r2SCAN meta-GGA gives ordered ZnSe$_{0.8}$Te$_{0.2}$ (I-4m2) a lowest zone-center optical phonon frequency (negative if imaginary) of 48.35 1/cm.
r2SCAN+D3(BJ)+SOC gives InGa$_{2}$Al$_{3}$Sb$_{6}$ (P3m1) a computed E$_{g}$^dir of 0.233 eV.
DFT-LDA predicts that Ag$_{3}$Cu (I4/mmm) has a DOS near E$_{F}$ (about ±0.2 eV) of 0.283 states/eV per atom and a Fermi velocity averaged over the Fermi surface of 12.48 10⁵ m/s.
SevenNet-l3i5 (machine-learned potential) gives LuSc$_{2}$S$_{4}$ (C2/m) a formation energy per atom of -2.00 eV per atom.
r2SCAN meta-GGA gives Eu$_{2}$FeH$_{6}$ (Fm-3m) ((001) plane strained biaxially by +0.5%) a cell volume per atom of 10.7 Å^3/atom.
HSE06 hybrid DFT gives Ba$_{2}$Pd$_{3}$Ga (Pmm2) (fixed Ba$_{2}$Au$_{3}$Ga cell) a DOS near E$_{F}$ (about ±0.2 eV) of 0.365 states/eV per atom.
HISS gives WRu$_{3}$Al$_{2}$ (P4/mmm) a C$_{33}$ of 470.4 GPa, a C$_{44}$ of 141.8 GPa, a ν$_{H}$ of 0.269, a longitudinal wave velocity of the polycrystalline aggregate of 6.392 km/s, a transverse elastic wave velocity in the polycrystal of 3.592 km/s and a Debye temperature Θ$_{D}$ from the average sound velocity of 499.0 K.
DFT (PBEsol) gives In$_{2}$AuSn$_{2}$ (P3m1) a computed bandgap of 0.00 eV.
DFT (PBEsol) predicts that YScInN$_{3}$ (P3m1) ((0001) plane strained biaxially by -3%) has a computed bandgap of 0.79 eV.
HSE06 hybrid DFT predicts that RbScIn$_{2}$Cl$_{6}$ (R3) (remark: doubtful) has an effective mass of electrons of 2.46 m_0.
MS0 gives TiVCo$_{2}$Bi$_{2}$ (P-4m2) (remark: doubtful) a DOS near E$_{F}$ (about ±0.2 eV) of 0.361 states/eV per atom, an electron spin polarization in an energy window around E$_{F}$ of 97.81 % and a highest spin magnetic moment among all atomic sites of 1.896 μB.
DFT (PBEsol) gives MgIr$_{2}$Ga (P4/mmm) a C$_{33}$ of 317.8 GPa, a C$_{44}$ of 120.4 GPa, a ν$_{H}$ of 0.282, a longitudinal wave velocity of the polycrystalline aggregate of 4.941 km/s, a transverse elastic wave velocity in the polycrystal of 2.722 km/s and a Debye temperature Θ$_{D}$ from the average sound velocity of 375.1 K.
SCAN0 predicts that Al5B2P2As5 (R3m) has a computed E$_{g}$^dir of 1.944 eV.
r2SCAN+SOC predicts that Zn$_{3}$Se$_{2}$Te (P3m1) has a formation energy per atom of -0.72 eV per atom.
r2SCAN meta-GGA gives TaSi$_{3}$Ge$_{4}$ (R3m) a computed bandgap of 0.00 eV.
r2SCAN meta-GGA gives Ba$_{2}$ZnSeO$_{6}$ (Fm-3m) ((001) plane strained biaxially by +1.2%) (remark: without LO-TO splitting) a highest phonon wavenumber at q = 0 (without LO–TO splitting) of 637 1/cm.